According to DD-PBE0 on HSE06 geometries, the F-vacancy pair (FO–VMg) in rock-salt magnesium monoxide (charge 0, spin 1/2, about C4v symmetry, nucleus: F with 5 Mg at 2.07 to 2.18 Å, part of the defect, 4.31 Å from the atom with the most spin) (remark: HSE06, which gave the structure, may spread the hole too far) has an a_iso(¹⁹F) of 0.09 MHz, an anisotropic hf coupling A_aniso of ¹⁹F (A∥ = A_iso + 2A_aniso) of 0.83 MHz and a N↑ − N↓ in the atom's Voronoi cell of 0.000 electrons.
At the DD-PBE0 on HSE06 geometries level, the F-N pair (FO–NO) in ordered Hf0.5Zr0.5O2 (Pc, monoclinic) (polar orthorhombic phase, Hf and Zr in alternate (001) planes, charge +1, spin 1/2, on the O site with 1 Hf and 2 Zr at a mean 2.11 Å and the O site with 2 Hf and 1 Zr at a mean 2.11 Å, about C1 symmetry, nucleus: F with 2 Zr at 2.14 to 2.29 Å and 1 Hf at 2.31 Å, part of the defect, 2.85 Å from the atom with the most spin) (remark: this charge is never the stable one) shows an a_iso(¹⁹F) of -7.31 MHz, an anisotropic hf coupling A_aniso of ¹⁹F (A∥ = A_iso + 2A_aniso) of 1.88 MHz and a N↑ − N↓ in the atom's Voronoi cell of -0.002 electrons.
At the DD-PBE0 on HSE06 geometries level, F on O's site next to N on O's site in alpha-Al2O3 (R-3c) (charge -1, spin 1/2, about C1 symmetry, nucleus: F with 3 Al at 1.75 to 2.10 Å, part of the defect, 2.41 Å from the atom with the most spin) (remark: this charge is never the stable one) shows an a_iso(¹⁹F) of 1898 MHz, an anisotropic hf coupling A_aniso of ¹⁹F (A∥ = A_iso + 2A_aniso) of 101 MHz and a N↑ − N↓ in the atom's Voronoi cell of 0.153 electrons.
According to r2SCAN on HSE06 geometries, the C-F pair (CO–FO) in bixbyite diindium trioxide (Ia-3, cubic) (charge 0, spin 1/2, about C1 symmetry, nucleus: F with 2 In at 2.16 to 2.19 Å, part of the defect, 3.0 Å from the atom with the most spin) (remark: this charge is never the stable one; in a test radical the isotropic part was over 25% off the all-electron value) has an a_iso(¹⁹F) of 5.03 MHz and an anisotropic hf coupling A_aniso of ¹⁹F (A∥ = A_iso + 2A_aniso) of 10.0 MHz.
According to DFT-HSE06, the F-Hf pair (FO–HfY) in cubic yttrium sesquioxide (charge -2, spin 1, on the Y site with 6 O at a mean 2.28 Å, about C1 symmetry, nucleus: F with 4 Y at 2.28 to 2.43 Å and 3 O at 2.56 to 2.61 Å, part of the defect, 4.16 Å from the atom with the most spin) (remark: in a test radical the isotropic part was over 25% off the all-electron value) has an a_iso(¹⁹F) of 19.7 MHz and an anisotropic hf coupling A_aniso of ¹⁹F (A∥ = A_iso + 2A_aniso) of 3.82 MHz.
According to PBEsol on HSE06 geometries, the F-N pair (FO–NO) in zircon-type ZrSiO4 (charge +1, spin 1/2, about Cs symmetry, nucleus: F with 1 Si at 1.66 Å and 2 Zr at 2.34 to 2.61 Å, part of the defect, 2.61 Å from the atom with the most spin) (remark: in a test radical the isotropic part was over 25% off the all-electron value) has an a_iso(¹⁹F) of -11.8 MHz and an anisotropic hf coupling A_aniso of ¹⁹F (A∥ = A_iso + 2A_aniso) of 2.21 MHz.
According to r2SCAN on HSE06 geometries, the F-Sc pair (FO–ScHf) in baddeleyite-type hafnium(IV) oxide (charge -1, spin 1/2, on the O site with 3 Hf at a mean 2.08 Å, about C1 symmetry, nucleus: F with 1 Sc at 2.19 Å and 2 Hf at 2.19 to 2.23 Å, part of the defect, 2.19 Å from the atom with the most spin) (remark: in a test radical the isotropic part was over 25% off the all-electron value) has an a_iso(¹⁹F) of 16.5 MHz and an anisotropic hf coupling A_aniso of ¹⁹F (A∥ = A_iso + 2A_aniso) of 5.94 MHz.